Task: estimate the PBEsol result for anti-site disordering in Al$_3$V (vanadium trialuminide) (I4/mmm) (D0₂₂, order parameter η = 0.75, η = 1 for full order and 0 for a random solution, moments initially aligned).
Answer: approximate Al share of the projected DOS at the Fermi level 10 % and approximate V share of the projected DOS at the Fermi level 90 %